DFT results

r2SCAN+rVV10 predicts that C7H9Cl4Hg2NO (P-1) has an average QTAIM atomic volume of N of 13.0 Å^3, an average QTAIM atomic volume of H of 5.7 Å^3, an average QTAIM atomic volume of Hg of 21.5 Å^3, an average QTAIM atomic volume of C of 9.8 Å^3, an average QTAIM atomic volume of O of 15.8 Å^3 and an average QTAIM atomic volume of Cl of 30.3 Å^3.
r2SCAN+rVV10 predicts that RbBeSbTe3 (P21/m) has a 4p orbital population per Rb atom (occupied states) of 6.0, a normalized first moment of the occupied Rb 4p projected density of states about the VBM of -11.57 eV, a 5s orbital population per Sb atom (occupied states) of 1.9, a normalized first moment of the occupied Sb 5s projected density of states about the VBM of -8.40 eV, a 5p orbital population per Sb atom (occupied states) of 2.6 and a 5s orbital population per Te atom (occupied states) of 1.7.
r²SCAN gives MgAl2B28 (Cm) a hole effective mass along [010] of 0.58 mₑ, a hole effective mass at 19° from the normal to the ab plane of 0.64 mₑ and a valence-band hole effective mass at an angle of 19° to a of 2.9 mₑ.
r²SCAN predicts that hexagonal Lu$_5$NiPb$_3$ (P6$_3$/mcm) has a mean atoms-in-molecules (AIM) charge on Lu of 1.45 e, a mean atoms-in-molecules (AIM) charge on Ni of -1.67 e and a mean atoms-in-molecules (AIM) charge on Pb of -1.87 e.
r2SCAN with spin–orbit coupling gives Sr2BiAlTe5 (Cmc21) a magnitude of the valence-band spin splitting of 28 meV, a spin-splitting coefficient α$_{VB}$ of 0.65 eV Å, a spin-splitting energy ΔE (CB) of 18 meV and a spin-splitting coefficient α for conduction electrons of 0.47 eV Å.
r²SCAN gives o-triiron boride a heat of formation of -0.16 eV per atom.
r²SCAN gives orthorhombic Ca$_2$RhPtSn$_4$ (Amm2) a D(E$_F$) with spin-orbit interaction of 0.35 per eV per atom.
r²SCAN predicts that orthorhombic Ti$_2$Co (Cmcm) has an unscreened Drude plasma energy of 3.26 eV, a lowest of the three principal unscreened plasma energies of 2.39 eV, a lowest plasmon frequency of 16.36 eV, a solar absorptivity of the opaque material of 43 %, a visible light transmittance of a 10 nm film of 19 % and a spectral width of the hyperbolic regime of 0.00 eV.
r2SCAN+rVV10 gives rhombohedral Ta$_3$NbS$_8$ (R-3m) a shear elastic modulus of 26.5 GPa, an E of 66.9 GPa, a Poisson coefficient of 0.26, a ρ of 6.19 g/cm3, a bulk modulus of elasticity of 37.5 GPa and an A^U of 8.2.
r²SCAN gives monoclinic aluminum phosphate (C2/c) a P–O nearest-neighbor distance of 1.52 Å and an Al–O nearest-neighbor distance of 1.73 Å.
r²SCAN predicts that MnP-type WP (Pnma) has an electric field gradient V$_{zz}$ at W of 13.3 ×10²¹ V/m², a W-site field-gradient asymmetry parameter of 0.96, an electric field gradient V$_{zz}$ at P of -2.43 ×10²¹ V/m² and a P-site field-gradient asymmetry parameter of 0.78.
r²SCAN predicts that monoclinic Sr$_2$CaBiO$_6$ (P2$_1$/c) has a 6s orbital population per Bi atom (occupied states) of 0.9, a barycentre of the filled part of the Bi 6s band referenced to the Fermi energy of -7.91 eV, a 6p orbital population per Bi atom (occupied states) of 1.1, a barycentre of the filled part of the Bi 6p band referenced to the Fermi energy of -3.30 eV, a 2p orbital population per O atom (occupied states) of 5.1 and a barycentre of the filled part of the O 2p band referenced to the Fermi energy of -1.28 eV.
r²SCAN predicts that orthorhombic ScPtGa$_2$ (Cmcm) has a bulk modulus K of 130 GPa.
r²SCAN predicts that tetragonal YHgPb$_2$ (P4/mmm) has a volume-specific absorption cross-section σ$_{abs}$/V of a small sphere in H₂O (400–700 nm) of 15 μm²/μm³ and a volume-specific absorption cross-section σ$_{abs}$/V of a small sphere in H₂O (700–1350 nm) of 3.4 μm²/μm³.
r²SCAN predicts that cubic CaY$_3$Co (Pm-3m) has an average QTAIM atomic volume of Ca of 20.7 Å^3, an average QTAIM atomic volume of Y of 29.2 Å^3 and an average QTAIM atomic volume of Co of 45.4 Å^3.
r²SCAN predicts that Au5ZnAl2 (C2/c) has a ρλ along the worst axis of 17.3 ×10⁻¹⁶ Ω m².